1. InAl2P2As (P3m1), +3.38% shear deformation between [1-100] and [11-20]: HSEsol calculated smallest valence-to-conduction band gap at the same k-point 1.510 eV
2. SrSn2O3 (P2_1/m): PBEsol orientationally averaged effective hole mass (harmonic average) 0.821 m₀
3. Ba2CrMnO6 (P-3m1), -1% biaxial strain parallel to (0001): PBE net magnetization 0.38 Bohr magnetons per atom
4. Na3CaYSe4 (P-43m): PBE electron effective mass m* 0.38 m₀